DFT results

r2SCAN with half a core hole predicts that an O atom (of a hydroxyl; neighbours Ga at 1.87 Å (which has 4 O), In at 2.14 Å (6 O); H at 1.022 Å; 1.02 Å from the defect) at interstitial H (charge +1; as a hydroxyl; nearest metals Ga at 2.3 Å, Zn at 2.5 Å, Zn at 2.7 Å, In at 2.8 Å and In at 3.5 Å) in amorphous InGaZnO4 (cooled at 270 K/ps) (remark: such values missed their lab check; a learned potential made the glass; includes a lasting rearrangement of the glass) has an O K-edge absorption onset shift relative to the same atom without the defect of 1.52 eV and an O K-edge absorption centroid shift relative to the same atom without the defect of 1.52 eV.